Formula, Space group, System, Theory, Remark, Result
orthorhombic Sb2Se3, -, "substitutional tungsten on the antimony site (W_Sb), 4c site, 5 Se neighbors, mean distance 2.84 Å, chemical potentials giving the lowest formation energy: Δμ(W) = -0.88 eV, Δμ(Sb) = 0 eV (elemental references)", r2SCAN+rVV10 with HSE06 band edges, the defect may not keep this charge in a larger cell; not checked against measurements, defect formation energy of the -3 charge state for E_F at the valence band edge 6.85 eV
zinc-blende CdTe, F-43m, "Ca on Cd's site, in the growth that favours it most, with chemical potentials relative to the elements of -2.79 eV for Ca and 0 eV for Cd", r2SCAN+rVV10 with HSE06 band edges, not checked against measurements, defect formation energy of the +2 charge state for E_F at the valence band edge 1.50 eV; defect formation energy of the 0 charge state for E_F at the valence band edge 0.93 eV; formation energy ΔE_f with the Fermi level at the center of the bandgap 0.93 eV
Al4Sb3As, P-43m, "potassium in an interstitial position (K_i), chemically ordered alloy, growth conditions giving the lowest formation energy, Δμ(K) = -0.99 eV with respect to elemental K", r2SCAN+rVV10 with HSE06 band edges + a hydrogenic model with r2SCAN's band mass, a lower state may be missing; not checked against measurements, defect formation energy of the 0 charge state for E_F at the valence band edge 2.79 eV
rhombohedral AlLaO3, R-3c, "fluorine in an interstitial position (F_i), dopant-favourable growth limit, μ_F − μ_F(elemental) = -3.3 eV", r2SCAN with HSE06 band edges, a lower state may be missing; not checked against measurements, defect formation energy of the +1 charge state for E_F at the valence band edge 1.88 eV; defect formation energy of the 0 charge state for E_F at the valence band edge 4.79 eV; defect formation energy of the -1 charge state for E_F at the valence band edge 6.80 eV; formation energy ΔE_f with the Fermi level at the center of the bandgap 4.14 eV
yttrium aluminum nitride YAl3N4, Cm, "substitutional cerium on the yttrium site (Ce_Y), ordered alloy, under the most favorable growth conditions for the defect, Δμ_Ce = -2.37 eV and Δμ_Y = -2.89 eV relative to the elemental phases", r2SCAN with HSE06 band edges, the host itself is unstable; the chemical potentials are unsure; not checked against measurements, defect formation energy of the +1 charge state for E_F at the valence band edge -1.72 eV; defect formation energy of the 0 charge state for E_F at the valence band edge 0.78 eV; defect formation energy of the -1 charge state for E_F at the valence band edge 4.92 eV; formation energy ΔE_f with the Fermi level at the center of the bandgap 0.14 eV
gallium aluminum antimonide GaAlSb2, P-4m2, "substitutional carbon on the gallium site (C_Ga), ordered alloy, under the most favorable growth conditions for the defect, Δμ_C = 0 eV and Δμ_Ga = -0.41 eV relative to the elemental phases", r2SCAN+rVV10 with HSE06 band edges, the defect may not keep this charge in a larger cell; not checked against measurements, defect formation energy of the -2 charge state for E_F at the valence band edge 6.99 eV
magnesium cadmium telluride Mg3CdTe4, P-43m, "aluminum in an interstitial position (Al_i), chemically ordered alloy, growth conditions giving the lowest formation energy, Δμ(Al) = 0 eV with respect to elemental Al", r2SCAN+rVV10 with HSE06 band edges, a lower state may be missing; an unsure finite-size correction; not checked against measurements, defect formation energy of the +3 charge state for E_F at the valence band edge -1.64 eV
2H-WSe2, P6_3/mmc, "molybdenum in an interstitial position (Mo_i), dopant-favourable growth limit, μ_Mo − μ_Mo(elemental) = -0.45 eV", r2SCAN+rVV10 with HSE06 band edges, a lower state may be missing; not checked against measurements, defect formation energy of the +3 charge state for E_F at the valence band edge 3.80 eV; defect formation energy of the +2 charge state for E_F at the valence band edge 3.92 eV; defect formation energy of the 0 charge state for E_F at the valence band edge 5.64 eV; defect formation energy of the -1 charge state for E_F at the valence band edge 6.92 eV; defect formation energy of the -2 charge state for E_F at the valence band edge 8.57 eV; defect formation energy of the -3 charge state for E_F at the valence band edge 10.32 eV
wurtzite CdS, P6_3mc, "substitutional palladium on the cadmium site (Pd_Cd), dopant-favourable growth limit, (Δμ_Pd, Δμ_Cd) = (-0.16, -0.79) eV with respect to the elements", r2SCAN+rVV10 with HSE06 band edges, not checked against measurements, defect formation energy of the +1 charge state for E_F at the valence band edge 1.26 eV; defect formation energy of the 0 charge state for E_F at the valence band edge 1.95 eV; defect formation energy of the -1 charge state for E_F at the valence band edge 3.56 eV; defect formation energy of the -2 charge state for E_F at the valence band edge 6.05 eV; formation energy ΔE_f with the Fermi level at the center of the bandgap 1.95 eV
PbZrO3, Pbam, "Fe on Pb's site, on the 4g site with 4 O neighbours at a mean 2.50 Å, in the growth that favours it most, with chemical potentials relative to the elements of -0.53 eV for Fe and 0 eV for Pb", r2SCAN with HSE06 band edges, not checked against measurements, defect formation energy of the -3 charge state for E_F at the valence band edge 11.82 eV; defect formation energy of the -4 charge state for E_F at the valence band edge 15.64 eV; formation energy ΔE_f with the Fermi level at the center of the bandgap 1.52 eV
3C-SiC, F-43m, "interstitial Au, in the growth that favours it most, with chemical potentials relative to the elements of 0 eV for Au", r2SCAN with HSE06 band edges, a lower state may be missing; not checked against measurements, defect formation energy of the -1 charge state for E_F at the valence band edge 13.22 eV
CuAu-ordered AlGaAs2, P-4m2, "substitutional nickel on the gallium site (Ni_Ga), ordered alloy, under the most favorable growth conditions for the defect, Δμ_Ni = -0.36 eV and Δμ_Ga = -0.67 eV relative to the elemental phases", r2SCAN with HSE06 band edges, the defect may not keep this charge in a larger cell; not checked against measurements, defect formation energy of the +2 charge state for E_F at the valence band edge 1.87 eV; defect formation energy of the +1 charge state for E_F at the valence band edge 1.68 eV
Zn4SeS3, P-43m, "nitrogen in an interstitial position (N_i), chemically ordered alloy, growth conditions giving the lowest formation energy, Δμ(N) = -1.03 eV with respect to elemental N", r2SCAN with HSE06 band edges, a lower state may be missing; not checked against measurements, defect formation energy of the +2 charge state for E_F at the valence band edge 3.75 eV; defect formation energy of the +1 charge state for E_F at the valence band edge 3.40 eV; defect formation energy of the 0 charge state for E_F at the valence band edge 4.41 eV; defect formation energy of the -1 charge state for E_F at the valence band edge 6.50 eV; defect formation energy of the -2 charge state for E_F at the valence band edge 9.73 eV; formation energy ΔE_f with the Fermi level at the center of the bandgap 4.41 eV
HfSiO4, I41/amd, "Cd on Si's site, in the growth that favours it most, with chemical potentials relative to the elements of -1.51 eV for Cd and -7.1 eV for Si", r2SCAN with HSE06 band edges, not converged with the cell's size; an unsure finite-size correction; not checked against measurements, defect formation energy of the -4 charge state for E_F at the valence band edge 23.24 eV
Al7BN8, Cm, "substitutional manganese on the aluminum site (Mn_Al), ordered alloy, 4-fold N-coordinated 4b site, mean host bond length 1.90 Å, optimal growth conditions for incorporation on this site, μ(Mn) = -0.43 eV and μ(Al) = -2.23 eV with respect to the elements", r2SCAN with HSE06 band edges, the host itself is unstable; the chemical potentials are unsure; an unsure finite-size correction; not checked against measurements, defect formation energy of the +3 charge state for E_F at the valence band edge -2.45 eV; defect formation energy of the -3 charge state for E_F at the valence band edge 14.29 eV
w-InN, -, "substitutional potassium on the indium site (K_In), at chemical potentials of -1.32 eV (K) and 0 eV (In) with respect to the elemental reference phases", r2SCAN with HSE06 band edges, an unsure finite-size correction; a lower state may be missing; not converged with the cell's size; not checked against measurements, defect formation energy of the +4 charge state for E_F at the valence band edge 4.74 eV; defect formation energy of the +3 charge state for E_F at the valence band edge 4.64 eV